First-principles data

Calculations on Cu<sub>4</sub>P<sub>2</sub>Sr [R-3m, no. 166] with LDA yield a ΔH<sub>f</sub> of -0.44 eV atom⁻¹. Calculations on Ti2PdN [P63/mmc] with PET-MAD-S 1.6 (machine-learned potential) yield a ΔH<sub>f</sub> of -1.30 eV atom⁻¹. Calculations on Al<sub>2</sub>CaMg<sub>2</sub>Se<sub>6</sub> [P1, no. 1] with HSE06 yield a ΔH<sub>f</sub> of -1.29 eV atom⁻¹. With BLYP, we obtain for AlGaNP [Pmm2, no. 25] a ΔH<sub>f</sub> of -0.65 eV atom⁻¹. Calculations on Hg<sub>6</sub>In<sub>3</sub>Nb<sub>2</sub>Ta [Cmmm, no. 65] with PET-OMAD-S (machine-learned potential) yield a ΔH<sub>f</sub> of 0.18 eV atom⁻¹. With LDA, we obtain for Sn<sub>3</sub>O<sub>4</sub> (tritin tetroxide) [P2<sub>1</sub>/c, no. 14] a ΔH<sub>f</sub> of -1.59 eV atom⁻¹. Calculations on ordered Zr<sub>0.5</sub>Ti<sub>0.5</sub>SeTe [P3m1, no. 156] with r2SCAN+D3(BJ) yield a ΔH<sub>f</sub> of -1.18 eV atom⁻¹. With PBEsol, we obtain for GeO<sub>4</sub>Ti [Cc, no. 9] a ΔH<sub>f</sub> of -2.33 eV atom⁻¹.